First-principles data

Calculations on ordered PdSe1.75S0.25 in R3 with DFT (r2SCAN) yield a density of states within about 0.4 eV of the Fermi energy of 0.549 states/eV per atom.